Computed values

Q: What does rev-vdW-DF2 give for the decomposition of chemisorbed or physisorbed NH3 to surface-bound NH2 and H on Hf/N-terminated HfN(100) (remark: the program warned about an electronic state)?
A: The r(N···H) of the scissile bond in the transition structure is 1.46 Å, the magnitude of the imaginary frequency at the transition state in the rigid-slab approximation is 1089 cm⁻¹, the net adsorbate charge at the transition state from Bader analysis is -0.18 e and the zero-point vibrational energy correction to the forward reaction barrier is -0.16 eV.

Task: estimate the rev-vdW-DF2 on r2SCAN+rVV10 geometries result for single indium adatom on an unsupported perfect monolayer of h-BN (remark: not checked against measurements).
Answer: penetration barrier through the sheet from the landing site 8.98 eV

Task: estimate the DFT (LDA) result for anatase TiO2 co-doped with 1 In and 1 Sb on Ti sites per 8 formula units (most stable configuration found, fully relaxed cell, P1 symmetry, ideal anatase axes with a ≤ b) (remark: not checked against measurements; the cell is polar, so this may be a frozen ferroelectric's response; includes local shifts around the defects).
Answer: ionic polarisation using formal charges 2.4 μC/cm²

Task: estimate the ωB97M-V//ωB97X-D3(BJ) result for gaseous LaO (name: lanthanum monoxide) (remark: not checked against measurements; the ion may have a lower form).
Answer: adiabatic electron affinity (AEA) 0.97 eV and E(neutral) − E(anion) at the anion's equilibrium geometry 1.07 eV

Task: estimate the r2SCAN on r2SCAN+rVV10 geometries result for Sc in place of Al paired with O in place of N at the 180° domain wall on (10-10) in wurtzite AlN (the zigzag inversion boundary IDB*, charge +1, defect at (0.333, 0.667, 0) and (-0.333, 0.333, 0) of the non-polar parent's cell, one defect per 185 Å² of wall) (remark: not checked against measurements; uncorrected for its images' field, which can attract the wall).
Answer: Eb to the domain wall (positive if attractive) 0.220 eV and abs(ΔE) between the two domains 0.000 eV

Task: estimate the DFT-PBEsol result for the band of the antisymmetric deformation of CH3 bonded to Si (2 modes per cell) at the reacting site after the step SiH3CH3(g) → SiH2CH3* + H* (at an adatom and the nearest rest atom (bare Si and bare Si)) on clean Si(111)-2×2 with adatoms (cell area 1.5 nm²) (remark: not checked against measurements; the product may have lower forms).
Answer: IIR per cell (E ⊥ surface) 0.0 km/mol

Q: What does ωB97M-V/SMD//B3LYP-D4 with 12 explicit outer waters give for [Fe(C6H4O2)(OH)(H2O)3] (solvent: water) (octahedral, sextet, ligand bound by 2 phenolic O; ligand, in any protonation state: catecholate)?
A: The sum of IAO charges on the outer-shell water molecules is -0.04 e.

Q: What does HSE06 on r2SCAN geometries give for an O atom (bonded to 1 In and 3 Ga at 1.87 to 2.38 Å) in amorphous InGaZnO4 (defect-free, quenched sample 5) (remark: such values missed their lab check; a learned potential made the glass)?
A: The ¹⁷O QCC (C_Q) is 2.66 MHz.